Task: estimate the rev-vdW-DF2 result for CH$_{3}$OH* → CH$_{3}$O* + H* on Ru(0001) precovered with 5.9 CH$_{3}$/nm² (supercell area of 1.02 nm²) (remark: not checked against measurements).
Answer: reaction energy with each species adsorbed separately -0.55 eV

Task: estimate the optB88-vdW//rev-vdW-DF2 result for Mo(NH$_{3}$)P* → MoP* + NH$_{3}$* on the Mo/N-terminated β-Mo$_{2}$N(001) surface (remark: this method puts whole depositions too far uphill; the program warned about an electronic state).
Answer: reaction energy with each species adsorbed separately 0.17 eV